{"compound": "Sc2TaNbGe2", "space_group": "P-4m2", "system": "(001) surface, 22.1 Å film", "method": "r²SCAN", "mean distance to the nearest neighbour [Å]": 2.793, "distance between the film's outermost nuclei [Å]": 19.72, "shortest distance between two atoms [Å]": 2.774}
{"compound": "BiSF", "system": "O_S in a sheet, 14.3% O-doped", "method": "PBEsol", "remark": "doubtful", "electron affinity [eV]": 5.06}
{"compound": "wurtzite-stannite Cu2ZnSnS4", "system": "Ga_Zn, 1 of 4 replaced", "method": "MACE-MPA-0 (machine-learned potential)", "substitution energy [eV]": 0.16}
{"compound": "Mn4RhCo3(100)", "space_group": "I4/mmm", "system": "10.1-Å-thick slab", "method": "r²SCAN", "work function [eV]": 4.31}
{"compound": "PtNiCu6", "space_group": "C2/m", "system": "(010) surface, 3.6 Å film", "method": "r²SCAN", "surface energy [J/m2]": 1.88}
{"compound": "Hf2VGe2", "space_group": "P4/mbm", "method": "PBEsol", "theoretical band gap [eV]": 0.00}
{"compound": "LaCu2BiO2Te2", "space_group": "P4mm", "system": "Mg_Bi, 1 of 4 replaced", "method": "r²SCAN+rVV10", "substitution energy [eV]": -2.48}
{"compound": "NbWMo2(100)", "space_group": "Immm", "system": "9.5-Å-thick slab", "method": "r²SCAN+SOC", "surface energy [J/m2]": 3.66}
{"compound": "MgCdSSe", "space_group": "Cm", "system": "Cd_i[0], 36-atom supercell, elemental reference states", "method": "mBEEF", "remark": "doubtful: it includes the strain energy of another functional's geometry", "defect formation energy [eV]": 2.96}
{"compound": "SrAu5Zn", "system": "(100) surface slab, ca. 11 Å thick", "method": "r²SCAN", "remark": "doubtful", "density of states within about 0.2 eV of the Fermi level [states/eV per atom]": 0.283}
{"compound": "HfZrCSi(110)", "space_group": "P4/mmm", "system": "5.0-Å-thick slab", "method": "r²SCAN", "mean distance to the nearest neighbour [Å]": 2.348, "distance between the film's outermost nuclei [Å]": 3.575, "shortest distance between two atoms [Å]": 2.125}
{"compound": "Al", "system": "(001) surface slab, ca. 12 Å thick", "method": "PBEsol", "work function [eV]": 4.29}
{"compound": "Pt8Al2Si", "space_group": "P-1", "system": "Cu_Pt (10-fold site), 1 of 24 replaced", "method": "PBEsol", "substitution energy [eV]": 0.25}
{"compound": "SrScCuTe3(010)", "space_group": "P21/m", "system": "4.2-Å-thick slab", "method": "HSEsol", "remark": "doubtful: it includes the strain energy of another functional's geometry", "surface energy [J/m2]": 0.42}
{"compound": "LiAg3Bi4Zr2O8Se4", "space_group": "C222", "method": "PBEsol", "remark": "doubtful: the cell and its end members may not have kept one structure", "energy of mixing from Li2Bi2ZrO4Se2 and Ag2Bi2ZrO4Se2 in the I4/mmm structure [meV/atom]": -0.239}
{"compound": "chalcopyrite CuAlSe2", "space_group": "I-42d", "system": "C_Se, 12.5% C-doped", "method": "mTASK", "net spin moment of the cell [μB]": 0.039, "largest spin moment on one atom [μB]": 0.051}